| crystal | space group | system | functional | result |
|---|---|---|---|---|
| TlCdCrCl6 | #149 | - | GAM | theoretical maximum gap around the Fermi energy 1.443 eV; theoretical highest occupied to lowest unoccupied eigenvalue gap 1.443 eV |
| MoSe2 | Pa-3 | - | revTPSS | magnetization M 0.67 μB per atom |
| Ga2AlSb3 | #186 | neutral Sb vacancy (VSb) (next to 3 Al and 1 Ga), 36 atoms per supercell, pure elements as reference | PET-OMat-S (machine-learned potential) | defect formation energy 3.02 eV |
| CrNi4 | #87 | (001) surface plane, 5.2 Å slab | MEAM (force field) | surface energy 1.93 J/m^2 |